Compound	Functional	Remark	Reaction barrier referenced to the separately adsorbed reactants [eV]
reaction Mo((CH3)3CN)2(N(CH3)2)2* + O* → Mo((CH3)3CN)2(CH3NCH2)(N(CH3)2)* + OH* on Mo(111)	optB88-vdW//rev-vdW-DF2	the same calculation in rev-vdW-DF2 missed its lab check	0.61
surface step CHCHCHCHCH* + O* → CHCHCHCHC* + OH* on the (110) face of tungsten	rev-vdW-DF2	this method missed its lab check	1.20